Calculated properties

formula; symmetry; theory; remark; energy of mixing from Pt2AuCu5 and Pt2AuPd5 in the I4/mmm structure [meV/atom]
Pt2AuCu3Pd2; Fmmm, orthorhombic; PBEsol; doubtful; 2.363
Pt2AuCu2Pd3; C2/m; LDA; doubtful: it includes the strain energy of another functional's geometry; 5.247
Pt2AuCuPd4; I4/mmm, tetragonal; LDA; doubtful: it includes the strain energy of another functional's geometry; -0.380